First-principles data

Task: estimate the B3LYP-D4/C-PCM with 12 explicit outer waters result for aqueous [Cd(C2O4)(OH)(H2O)3]⁻ (octahedral, singlet, ligand bound by 2 carboxyl O; ligand, in any protonation state: oxalate).
Answer: average Cd–O(carboxyl) bond length 2.338 Å, average Cd–O(hydroxide) bond length 2.182 Å, Cd–water bond distance (avg.) 2.419 Å, total number of HBs donated to the outer solvating waters 7 and number of hydrogen bonds accepted from outer-sphere water molecules 8